Formula  Symmetry  System  Functional  Remark  Result
LiTaO3  R3c, #161  LiNbO3-type structure, in shear on (0001) along [2-1-10], other stresses relaxed  r2SCAN  not checked against measurements  engineering shear strain γ at the ideal shear strength 14 %
gaseous SiMe(OH)2⁻  -  singlet, anion of: dihydroxo(methyl)silicon  ωB97X-D3(BJ)  -  zero-point energy E_ZP 1.738 eV